First-principles data

According to r2SCAN, Al<sub>3</sub>Se<sub>3</sub>S [R-3m, #166] has a bulk modulus B of 74 GPa.

According to BEEF-vdW, In<sub>4</sub>NAsSb<sub>2</sub> [P3m1, #156] has a calculated VBM–CBM gap of 0.00 eV.

At the HSE06 level, LiYbTe2 [R-3m] shows a lowest zone-center optical phonon frequency (negative if imaginary) of 93.25 1/cm.

At the r2SCAN level, CoNiCuAl2 [P3m1] shows a lattice parameter along the a axis of 3.924 Å, a cell parameter along the c axis of 4.854 Å, a theoretical density of 6.031 g cm⁻³, a mean NN distance of 2.378 Å, a minimum distance from Cu to its nearest neighbors of 2.416 Å and a d<sub>max</sub> from Cu to its first coordination shell of 2.790 Å.

At the r2SCAN level, NbMoN<sub>2</sub> [R-3m, #166] (under an applied pressure of 12 GPa) shows a volume change of -3.315 %.

According to GW (G₀W₀@r2SCAN), CaGe<sub>4</sub>O<sub>9</sub> [C2, #5] has a calculated minimum vertical band gap of 5.790 eV.

At the HSE06 level, Ta4Nb5 [P-3m1] shows an electronic density of states near the Fermi level (within about 0.2 eV) of 1.097 states/eV per atom.

At the PET-OMat-S+D3(BJ) (machine-learned potential) level, C<sub>18</sub>H<sub>4</sub>Br<sub>4</sub>N<sub>4</sub>S<sub>4</sub> [P-1, #2] shows a cell volume per atom of 14.2 Å³/atom.